Simulation summary

* SnS₂ in No. 164, 1T phase, slip plane (0001), shear direction [1-100], remaining stresses relaxed to zero: r2SCAN+rVV10 (remark: the indices depend on the axes' setting, which may be turned 180° about c from the usual one) shortest Sn-S distance (among the unstrained crystal's neighbours, at the highest stress) 2.57 Å, longest Sn-S distance (among the unstrained crystal's neighbours, at the highest stress) 2.58 Å